| Crystal | Symmetry | System | Functional | Remark | Result | lab value |
|---|---|---|---|---|---|---|
| La2RuZn | P21/m | 99Ru Mössbauer spectrum | r2SCAN | - | δ(Ru) relative to metallic Ru 0.08 mm/s; Ru quadrupole coupling constant -0.52 mm/s; EFG tensor eigenvalue V$_{zz}$ for Ru -6.72 ×10²¹ V/m²; ruthenium electric field gradient (EFG) asymmetry parameter 0.34 | - |
| Yb$_{2}$IrGe$_{2}$ | C2/m, monoclinic | - | r2SCAN | metallic, and in good metals electrons carry most of the heat | bulk/shear modulus ratio 1.90; speed of sound (longitudinal) 3.65 km/s; transverse sound velocity 2.03 km/s; average elastic wave velocity v$_{m}$ 2.26 km/s; characteristic Debye temperature Θ 246 K; minimum lattice thermal conductivity 0.57 W m-1 K-1 | - |
| Pd$_{3}$Ga | Cmcm, orthorhombic | - | r2SCAN | - | lightness (L*) 82; CIE a* 0.00; CIE b* 5; chroma (C*$_{ab}$) 5 | - |
| CsMn2P6O18 | P-1 | - | r2SCAN+U | - | E$_{hull}$ 1 meV atom⁻¹; density 3.02 g/cm³ | - |
| TiPt$_{3}$Cu$_{2}$ | Cmmm, orthorhombic | - | r2SCAN | - | shear modulus G 88.5 GPa; modulus of elasticity in tension 234 GPa; Poisson ratio 0.32; density 15.1 g/cm³; K 221 GPa; universal anisotropy index A^U 0.46 | - |
| ZrCu$_{4}$Zn$_{8}$ | I4/mmm, tetragonal | - | r2SCAN | - | n(Zr 4d) per atom summed over filled states 3.7; barycentre of the filled part of the Zr 4d band referenced to the Fermi energy -1.79 eV; n(Cu 3d) per atom summed over filled states 9.8; barycentre of the filled part of the Cu 3d band referenced to the Fermi energy -3.37 eV; n(Zn 3d) per atom summed over filled states 10; barycentre of the filled part of the Zn 3d band referenced to the Fermi energy -7.52 eV | - |
| Ca$_{6}$MgAg$_{2}$ | Immm, orthorhombic | - | r2SCAN | - | density of states at the Fermi level 0.89 per eV per atom | - |
| Ta5Pd2 | I4/mmm | - | r2SCAN | - | shear modulus G 73.6 GPa; modulus of elasticity in tension 198 GPa; Poisson ratio 0.34; density 15.5 g/cm³; K 209 GPa; universal anisotropy index A^U 0.51 | - |
| Hf$_{2}$MoC$_{3}$ | P$\bar{3}$m1, trigonal | - | r2SCAN | - | imaginary dielectric function ε$_{2}$ (interband only) at 3 eV 10; imaginary dielectric function ε$_{2}$ (interband only) at 5 eV 12 | - |
| LaRh$_{2}$Bi$_{3}$ | Pmc2$_{1}$, orthorhombic | - | r2SCAN | - | real part of the relative permittivity at 633 nm 1.4; imaginary part of the dielectric constant at a wavelength of 633 nm 19 | - |
| BaSrMgSe3 | Pnma | - | r2SCAN+rVV10 shifted to the HSE06 gap | - | refractive index in the long-wavelength limit 2.25; electronic contribution to the dielectric constant 5.05; refractive index at 589 nm 2.36; zero-frequency electronic birefringence Δn(0) 0.008; birefringence at a wavelength of 589 nm 0.005; V$_{d}$ 15 | - |
| C$_{5}$H$_{3}$BrO$_{2}$ | P2$_{1}$/c, monoclinic | - | r2SCAN+rVV10 | - | Bader volume averaged over C sites 9.4 Å3; Bader volume averaged over H sites 5.7 Å3; Bader volume averaged over O sites 16.1 Å3; Bader volume averaged over Br sites 33.0 Å3 | - |
| NdMgSn | I4/mmm, tetragonal | - | r2SCAN | - | nearest-neighbour Mg–Sn distance 3.12 Å; nearest-neighbour Nd–Sn distance 3.22 Å | - |
| Cs$_{2}$Sr$_{3}$I$_{8}$ | C2/m, monoclinic | - | r2SCAN+rVV10 | - | Bader volume averaged over Cs sites 40.7 Å3; Bader volume averaged over Sr sites 20.6 Å3; Bader volume averaged over I sites 59.3 Å3 | - |
| Ta$_{2}$Ge | I4/mcm, tetragonal | - | r2SCAN | - | computed E$_{g}$ 0.0 eV | Ta2Ge (phase not stated): band gap 0 eV (a metal, no gap) |
| CaPd$_{5}$Sn$_{3}$ | Cmcm, orthorhombic | - | r2SCAN | - | product of resistivity and electron mean free path along the least favourable axis 28.6 ×10⁻¹⁶ Ω m² | - |